Calculated properties

Calculations on a Hf substitutional on Zr (Hf$_{Zr}$) in Zr-Ga-Al compound ZrGaAl$_{2}$ [P4/mmm] (1 in 8) with SevenNet-l3i5 (machine-learned potential) yield a ΔE$_{sub}$ of 0.4 eV.
With hybrid DFT (HSE06), we obtain for Zr substituting for Ag in L12 Pt3Ag [Pm-3m] (1 in 8) a ΔE$_{sub}$ of -5.1 eV.